1. interstitial H in the SiO2/Si(001) interface region, 0.5 Å into the Si from interface 1, bonded to 2 Si at charge +1, bonded to 1 Si at charge -1: TASK (remark: one site in one model; shallow levels aren't counted; its depth differs with its charge) ground-state charge state in the p-type limit (EF at the Si VBM) 1 e, q at EF = E_CBM of Si -1 e
2. interstitial O near the interface of HfSiO4 on Si(001), 0.8 Å into the amorphous HfSiO4 from interface 2, the lower (001) face of Si against HfSiO4, bonded to 2 Hf at charge 0, bonded to 1 Hf + 1 Si at charge -2: HISS (remark: one site in one model; shallow levels aren't counted; includes a wider rearrangement of the stack; the defect moves or rebonds away from this site; its depth differs with its charge) ground-state charge state in the p-type limit (EF at the Si VBM) 0.00 e, q at EF = E_CBM of Si -2 e